First-principles data

At the r2SCAN with semicore states level, an O atom (bonded to 2 In, 1 Ga and 1 Zn at 1.83 to 2.42 Å) in amorphous In-Ga-Zn oxide (In:Ga:Zn = 2:1:3) (defect-free, quenched sample 7) (remark: such values missed their lab check; a learned potential made the glass) shows a ¹⁷O quadrupolar coupling constant C_Q of -2.57 MHz.

At the HSE06 ΔSCF on r2SCAN+rVV10 geometries level, a C atom (in C8H12Pt; bonded to 3 H and Pt; C-Pt 2.05 Å) of reacted Pt(MeCp)Me3 (split into C9H15Pt (on N and Si) and H (on N)) on bare β-Si3N4(0001) (coverage 0.67 per nm²) (remark: its lab check passed, but had no case like this; the surface is metastable, as it has a lower form; other products may be lower) shows an E_B(C 1s) (adsorbate-free surface E_vac = 0, calibrated to one experimental line) of 289.62 eV.

At the r2SCAN level, Si substituting for Ti at the coincidence interface of C54 TiSi2(001) with N-terminated TiN(111) (substituting on the most open Ti site, one antisite atom per 1.38 nm², matched at 7:19 surface cells, rotated by 4.2°, TiN strained by -3.1% and -3.6%, with a the shortest axis and c the longest) (remark: not checked against measurements; an idealized interface, with no sites tried inside the TiN) shows an E_seg vs. substitutional solute in bulk TiSi₂ (E_seg < 0: segregation favored) of -1.10 eV.

At the DD-PBE0 level, V_O defect in amorphous Al-Sn-Zn oxide, Al/Sn/Zn = 1/2/4 (E_F = E_C, 12 sampled sites capable of trapping electrons) (remark: a learned potential made the glass; not checked against measurements) shows a percentage of sites favoring the 0 charge state energetically of 100 %.

According to B2GP-PLYP-D3(BJ)//ωB97X-D3(BJ), the gas-phase dissociative ionization e⁻ + Hf(OMe)4(OMe2) → Hf(OMe)3(OMe2) + OCH3⁺ (rearranged) + 2 e⁻ (remark: not checked against measurements) has an E_th (thermochemical, 0 K) of 12.39 eV.

According to HSE06, the complex formed by substitutional In on the Sn site and substitutional Nb on the Sn site (In_Sn–Nb_Sn) in rutile SnO₂ (P4₂/mnm, no. 136) (energetically preferred configuration in each charge state) (remark: not checked against measurements) has a change in defect formation energy at -1.5% volumetric strain under hydrostatic deformation, charge state 0 of 37 meV, a change in defect formation energy at +1.5% volumetric strain under hydrostatic deformation, charge state 0 of -36 meV, a formation enthalpy change of the defect in charge state 0 with -2% equibiaxial strain in the (001) plane of 80 meV, a formation enthalpy change of the defect in charge state 0 with +2% equibiaxial strain in the (001) plane of -74 meV, a ΔE_f (q = 0) at -1% strain under uniaxial stress along [100] of 8 meV and a ΔE_f (q = 0) at +1% strain under uniaxial stress along [100] of -8 meV.

At the LAK on r2SCAN geometries level, a Zn atom (bonded to 4 O; 2.53 Å from the defect) at interstitial H (charge -1; as a hydroxyl; nearest metals Zn at 2.5 Å, In at 2.8 Å, In at 3.0 Å, In at 3.1 Å and Zn at 3.2 Å) in amorphous multicomponent oxide with In, Ga and Zn cations in a mole ratio of 2:1:2 (remark: such values missed their lab check; a learned potential made the glass; metals trap two of the electrons, and in HSE06 such forms are almost never as stable as charge +1) shows a C_Q(⁶⁷Zn) of -22.1 MHz.

According to HSE06, substitutional In on the Sn site (In_Sn) in ordered inverse spinel Zn₂SnO₄ (P4₁22, no. 91) (remark: a further charge may be stable; not checked against measurements) has a maximum stable charge state of 1 e and a lowest value of q among the stable charge states of -1 e.

At the r2SCAN level, a Zn atom (with a share of the trapped electrons; neighbours O at 1.98 and 1.99 Å; nearest metal Zn at 2.36 Å; 1.65 Å from the defect) at an O vacancy (charge 0; the missing O was bonded to 1 In and 3 Zn; nearest metals Zn at 1.6 Å, Zn at 2.1 Å, Zn at 2.3 Å, In at 2.6 Å and Zn at 3.3 Å) in amorphous oxide of In and Zn in the atomic ratio 1:5 (remark: not checked against measurements; a learned potential made the glass; with the core hole its sign may differ) shows a Zn 1s XPS binding energy shift (initial-state approximation) referenced to the mean of all Zn sites in the defect-free film of 1.27 eV and an initial-state Zn 1s core-level binding energy shift relative to the same atom in the defect-free structure of 0.76 eV.

According to LAK with a full core hole on r2SCAN geometries, an O atom (of a hydroxyl; neighbours Ga at 1.85 Å (which has 4 O), Zn at 1.97 Å (4 O); H at 0.971 Å; 0.97 Å from the defect) at interstitial H (charge +1; as a hydroxyl; nearest metals Ga at 2.4 Å, Zn at 2.6 Å, Ga at 2.7 Å, Zn at 2.9 Å and Ga at 3.1 Å) in amorphous oxide of Ga and Zn in the atomic ratio 1:1 (remark: such values missed their lab check; a learned potential made the glass) has a defect-induced shift of the same atom's O K-edge onset of 2.10 eV and a ΔE_centroid (O K-edge XAS, relative to the same atom without the defect) of 0.73 eV.

At the r2SCAN level, B3 (zinc blende) AlN containing 18.8 at.% substitutional Be (cation-site basis) and 6.25% compensating V_N (N-site basis) (stress-free, Al₃₉Be₉N₄₅ SQS supercell, one configuration) (remark: not checked against measurements) shows an energy relative to the wurtzite phase of 105.3 meV per formula unit.

According to RPBE, substitutional Nb on the Zr site (Nb_Zr) in B1 ZrN (remark: not checked against measurements) has an Ω_rel of -2.8 Å³, a strain derivative of the formation energy under tensile biaxial strain in the (001) plane of 64 meV/% and a strain coefficient of the formation energy for uniaxial stress along [100], tension positive of 26 meV/%.

According to HSE06, P on Si's site near the interface of pseudomorphic Si0.5Ge0.5 on Si(001) (3.4 Å from interface 1 on the Si side) (remark: one site in one model; shallow levels aren't counted) has a stable charge state for E_F from E_V to E_C in Si₀.₅Ge₀.₅ of 1 e.

At the LDA on r2SCAN+rVV10 geometries level, a P4mm KNbO₃(001) ferroelectric capacitor with SrO-terminated SrNbO₃(001) top and bottom electrodes in short circuit (17 cation planes thick, ending in NbO2, cubic perovskite SrNbO3 strained to fit the film, started as one domain, polarity named as it started) (remark: the same calculation in HSE06 missed its lab check; the film split into two opposed domains, so its polarization and field are only means; sensitive to the k-mesh; carriers spilled into the film in r2SCAN+rVV10, so barriers and fields reflect a pinned band edge, not the interface; rough, as the potential in the film isn't linear) shows an n-type SBH (polarization away from the interface) of -0.52 eV, a Schottky barrier for electrons Φ_Bn (P toward the contact) of -0.42 eV, a p-type SBH (polarization away from the interface) of 2.02 eV and a hole barrier Φ_h at the interface with positive bound polarization charge of 1.92 eV.

According to optB86b-vdW, an antiparallel bilayer of GaSe-type InS on SnSe₂ in AbC BaaB stacking (stacking listed bottom to top, anions in uppercase, layers strained to a common in-plane lattice constant) (remark: not checked against measurements) has an E_v vs. top-surface vacuum level of -6.200 eV and a CB edge position vs. top vacuum level of -5.500 eV.

According to r2SCAN, O interstitial near the m-ZrO₂(001)/a-SiO₂ interface (2.4 Å into the monoclinic ZrO2 from interface 1, bonded to 1 O at charge +2, bonded to 1 Si + 1 Zr at charge -2) (remark: one site in one model; the defect moves or rebonds away from this site; the same calculation in HSE06 missed its lab check) has a Hubbard U of the defect level, U_eff, with q = 0 as the middle charge state of 1.14 eV and a Hubbard U of the defect level, U_eff, with q = -1 as the middle charge state of -0.25 eV.